Simulation summary

inward migration of C at the (111) surface of ferromagnetic Ni, 2.1 C atoms/nm², from its most stable site up to 2.15 Å deep to that 2.15 to 4.3 Å deep by RPBE + harmonic transition-state theory on rescaled rev-vdW-DF2 geometries and vibrations (remark: the same calculation in rev-vdW-DF2 missed its lab check) -> log10 of the rate constant in s⁻¹ (200 °C) -9.1, log10 of the rate constant in s⁻¹ (300 °C) -5.3, log10 of the rate constant in s⁻¹ (400 °C) -2.6
amorphous In-Ga-Zn oxide (In:Ga:Zn = 2:3:1), Zn atom (bonded to 5 O; 3.39 Å from the defect) at an O vacancy (charge 0; the missing O was bonded to 3 In; nearest metals In at 1.8 Å, In at 2.0 Å, In at 2.5 Å, Zn at 3.4 Å and Ga at 3.5 Å) by HSE06 on r2SCAN geometries (remark: such values missed their lab check; a learned potential made the glass; the sign means little, as η is near 1) -> quadrupole coupling C_Q of ⁶⁷Zn -12.4 MHz